With r2SCAN+rVV10, we obtain for the etch reaction 1/2 In2O3(s) + 3 Htfac(g) → In(tfac)3(g) + 1.5 H2O(g) (tfac = trifluoroacetylacetonate) of solid In2O3 (Ia-3) a total reaction energy per atom removed of -0.04 eV.
Calculations on Zr substituting for Ta (Zr_{Ta}) in B-Ta2O5 (C2/c, #15) (using elemental reference phases for the atomic chemical potentials) with rev-vdW-DF2 with HSE06 band edges (remark: not checked against measurements) yield a defect formation energy E^f for a mid-gap Fermi level of -0.28 eV and a preferred defect charge q with the electron chemical potential at mid-gap of -1 e.